1. 2H-SiC (No. 186), started as wurtzite: LAK (remark: doubtful: it includes the strain energy of another functional's geometry) energy relative to the R3m structure 4.25 meV/atom
2. zinc-blende ZnS (F-43m): GGA-PBEsol energy relative to the R3m structure -1.35 meV/atom